According to r2SCAN+rVV10, TlAuCl2 (I4/mcm) has a ΔHf of -0.76 eV/atom.
At the r2SCAN+U level, grattarolaite (Fe₃O₃(PO₄)) shows a total magnetic moment per atom of 0.00 μB per atom.
At the r2SCANh level, Ba₂(SO₃)(SO₄) (P2₁/m) shows a ΔHf of -2.42 eV/atom.
In the lab, Gd2Cl3 (Cm) shows a density of 5.21 g/cm³ (single crystal, X-ray density, X-ray diffraction). At the r2SCAN+rVV10 level, gadolinium sesquichloride (C2/m) shows a density ρ of 5.26 g/cm³, a formation energy ΔEcp relative to the most competing phases of -4 meV/atom and a cohesive energy of 4.70 eV/atom.
At the GGA-PBE level, La₂Au₇Sb₃ (P321) shows a volume per atom of 23.5 Å³ per atom.
At the r²SCAN level, Nb4VGeB2 (I4/mcm) shows a ΔHf of -0.70 eV/atom.
According to optB86b-vdW, Ti₂AgGa (I4/mmm) has a ΔHf of -0.21 eV/atom.
At the HSE level, Na₂TiTeO₆ (R3) shows a theoretical lowest direct bandgap of 4.51 eV.
At the r2SCAN+U+rVV10 level, CoICl (Cc) shows a total magnetic moment per atom of 0.00 μB per atom.
At the r2SCAN+U+rVV10 level, K₂MoBr₄ (P4/mmm) shows a total magnetic moment per atom of 0.00 μB per atom.
According to RPBE against the same mixture, MgTi₂Rh₅Pd₄ (Pmm2) (compare: mixture) has a RPBE energy relative to the mixture of competing phases of 28 meV/atom.
According to r2SCAN+rVV10, Tl₂PdBr₅Cl (Cm) has a ΔHf of -0.71 eV/atom.
According to r²SCAN, CsMg₂Zn₂P₃ (P-4m2) has a total magnetic moment per atom of 0.00 μB per atom.
According to GGA-PBE, RhSb (P6₃/mmc) has a ΔHf of -0.45 eV/atom.
According to r²SCAN, KNaSiO₃ (C2/m) has a volume per atom of 15.7 Å³ per atom.
At the HSEsol level, Cs₂Si₂S₅ (P2₁/m) shows a ΔHf of -1.14 eV/atom.